At the DFT (r2SCAN) level, Na2W4O13 (space group #2) shows a ΔHf of -2.27 eV atom⁻¹.
At the DFT (r2SCAN) level, SrLaMo (space group I4/mmm) shows a crystallographic density Dx of 4.88 g/cm³, a formation energy with respect to competing phases of 100 meV atom⁻¹, a cohesive energy of 3.69 eV atom⁻¹ and a N(EF) of 0.84 per eV per atom.
According to hybrid DFT (HSE06), GdAsO3 (space group #194) has a volume per atom of 14.2 Å³/atom.
At the PBEsol+DMFT at 600 K with U = 3 eV level, cubic perovskite SrTcO3 (u: 3.0, double counting: following, bands: pbesol, kelvin: 600) shows a relative DMFT spectral weight of the magnetic ions at the poorer gap edge (taken as 0 for no gap or a gap set by a wide band) of 75 %.
At the DFT (r2SCAN) level, CaVC (space group #2) shows a volume per atom of 20.9 Å³/atom.
At the DFT (r2SCAN) level, InGeO (space group #67) shows a magnetic moment of 0.00 μB per atom.
At the DFT (r2SCAN) level, CoPd3As2 (space group #189) shows a crystallographic density Dx of 10.08 g/cm³, a formation energy with respect to competing phases of 51 meV atom⁻¹, a cohesive energy of 4.07 eV atom⁻¹ and a N(EF) of 0.45 per eV per atom.
According to DFT (r2SCAN), ordered Cs0.75Li0.25Ge (space group #62) has a computed energy gap of 1.42 eV.
At the DFT (r2SCAN) level, Th2C2Sb (space group #15) shows a shear modulus G of 44 GPa and a Young's modulus E of 113 GPa.
According to the RPA on two polymorphs, gamma-Ca2SiO4 (space group #62) has a RPA correction to the energy relative to the starting structure of 0.0 meV atom⁻¹, an energy with respect to the starting phase in the random-phase approximation of 0.0 meV atom⁻¹ and a lowering of the energy above the initial structure by the random-phase approximation (RPA) of 0.0 meV atom⁻¹.
At the DFT (r2SCAN) level, Na4Ba8IBr3O24 (space group Pm-3m) shows a B0 of 90 GPa.
According to r2SCAN+rVV10, RuIrTeO6 (space group P21) has a magnetic moment of 0.00 μB per atom.
According to r2SCAN+rVV10, La2Yb2Te5 (space group #139) has a ΔHf of -1.60 eV atom⁻¹.
According to DFT (r2SCAN), InVO4 (space group #65) has a crystallographic density Dx of 5.66 g/cm³, a formation energy with respect to competing phases of 194 meV atom⁻¹ and a cohesive energy of 5.14 eV atom⁻¹. In experiments on InVO4 (phase not stated), the density is 4.61 g/cm³ (crystalline phase).
According to DFT (r2SCAN), half-Heusler NbCoSb has a magnetic moment of 0.33 μB per atom.
At the DFT (r2SCAN) level, Cr2MnGe (space group P-42m) (remark: the magnetic order is undecided) shows a largest atomic magnetic moment of 3.92 μB, a magnetization of 0.05 T and an absolute spin polarisation at the Fermi level of 7 %.
At the DFT (r2SCAN) level, Mn3Co (space group Immm) (remark: the magnetic order is undecided) shows a magnetic moment of 0.00 μB per atom.
According to DFT (r2SCAN), MgSe (space group #62) has a shear modulus G of 12 GPa and a Young's modulus E of 32 GPa.
At the DFT (r2SCAN) level, SrI2 (space group #225) shows a ΔHf of -1.90 eV atom⁻¹. In experiments on SrI2 (Pbca), the formation enthalpy is -135.5 kcal/mol (298 K).
At the DFT (r2SCAN) level, Mg5Sn3Ge2P10 (space group I-4) shows a magnetic moment of 0.00 μB per atom.
According to r2SCAN+rVV10, Rh2RuTe6 (space group #62) has a volume per atom of 23.5 Å³/atom.
At the DFT (r2SCAN) level, Fe2Ir4ZnAl (space group #123) shows a B0 of 253 GPa.
At the DFT (r2SCAN) level, La2Mg3Ge3 (space group #12) shows a ΔHf of -0.68 eV atom⁻¹.
At the DFT (r2SCAN) level, CaIn2TiO6 (space group #29) shows a magnetic moment of 0.00 μB per atom.